DFT results

With transition-state theory on optB88-vdW//r²SCAN+rVV10, we obtain for the reaction [O]* + MoCl5 → Cl* + [O]MoCl4 at a full inhibitor layer of butanoic acid (bound by nPrCOOH → C4H7O* + O* + ½ H2; 3.9 per nm²) on clean Mo(110) surface (1.54 nm² cell, gas at 10 Pa) (remark: not checked against measurements; the adsorbed precursor is ionized, so this holds only at about one per cell; with estimated vibrations) a log10(net TOF / s⁻¹) at 250 °C, without competing reactions of 1.6, a log10(net TOF / s⁻¹) at 400 °C, without competing reactions of 1.0 and a log10(net TOF / s⁻¹) at 550 °C, without competing reactions of 0.7.